Computed values

compound & theory & remark & reaction threshold energy from thermochemistry at 0 K [eV] \\
\hline
gas-phase dissociative electron attachment e⁻ + Mo(NtBu)H → Mo(NtBu)⁻ + H & ωB97M-V//ωB97X-D3(BJ) & not checked against measurements & 2.21 \\